| Crystal | Space group | Case | Method | Result |
|---|---|---|---|---|
| Sc$_{2}$HfTe$_{4}$ | Cmmm | - | r²SCAN | lowest optical phonon at the zone centre (negative if imaginary) 38.87 cm⁻¹ |
| Na2Li2CaP2 | R-3m | - | r2SCAN+D3(BJ)-ATM | lowest optical phonon at the zone centre (negative if imaginary) 137.2 cm⁻¹; mean electronic relative permittivity 6.492; long-wavelength refractive index (mean over directions) 2.548 |
| PtCu$_{4}$ | I4/m | - | r2SCAN+rVV10 | density of states within about 0.4 eV of the Fermi level 0.341 states/eV per atom |
| ordered Ge$_{0.5}$Si$_{0.5}$C | R3m | at 5 gigapascals | PET-OMAD-S+D3(BJ) (machine-learned potential) | mean lattice thermal conductivity at 300 K 216.6 W/(m K); lattice thermal conductivity across the c axis at 300 K 246.7 W/(m K); lattice thermal conductivity along the c axis at 300 K 156.4 W/(m K); mean lattice thermal conductivity at 300 K with a single isotope of each element 296.4 W/(m K) |